Simulation summary

VAsBr, sheet by PBE+D3(BJ) (remark: doubtful) -> ionization potential 4.1 eV
monoclinic ZrHfCN (Pm), 2 + 2 superlattice by GGA-PBEsol -> formation energy -1.5 eV/atom